First-principles data

When MoVCuO6 [Cm] is calculated with r2SCAN+rVV10, the magnetic moment is 0.00 Bohr magnetons per atom.
When SnHgLi2Se4 [I-42m] is calculated with r2SCAN+rVV10, the formation energy from the elements is -0.79 eV/atom.
When Zr5SiSb3 [P63/mcm] is calculated with r2SCAN, the calculated band gap is 0.00 eV.
We ran HSE06 on SnIn3La3Te7 [R3] and found that its calculated band gap is 1.25 eV.
When CuI [R-3m] is calculated with HSE06, the calculated band gap is 2.20 eV. As measured, CuI (F-43m) has a band gap of 3.0 eV (approximate).
We ran DD-r2SCANH with spin-orbit coupling on tetragonal YOCl [P4/nmm] and found that its calculated band gap is 7.64 eV.
When Ac2CoFeO6 [Fm-3m] is calculated with r2SCAN+U, the smallest energy separation to the next band among states near the valence band maximum is 0.00 eV, the minimum eigenvalue of the hole effective-mass tensor is 3.56 m_0, the highest hole effective mass in any crystal direction is 3.56 m_0 and the separation ΔE between the top valence band and the next lower band at the hole band edge is 0.00 eV.
When LiLaI2 [R-3m] is calculated with PBEsol, at 300 K with vibrations, the mean atomic volume at room temperature from the PBEsol functional with lattice vibrations is 28.98 Å3/atom.
We ran r2SCAN+rVV10 on Sn2SrCl6 [P212121] and found that its density ρ is 3.86 g/cm³ and its cohesive energy per atom is 3.64 eV/atom.
We ran r2SCAN on TiGaAl2 [I4/mmm] and found that its cell volume per atom is 15.6 Å3/atom.
When Ba3TiS5 [I4/mcm] is calculated with r2SCAN+rVV10, the formation energy from the elements is -2.22 eV/atom.
When Li6SrRh2 [P6/mmm] is calculated with a learned potential, which relaxed it where DFT didn't, the V (MLIP-relaxed) is 17.29 Å3/atom, the E_form (relaxed and evaluated with an ML potential) is -0.014 eV/atom and the energy above hull after MLIP-only relaxation is 67 meV atom⁻¹.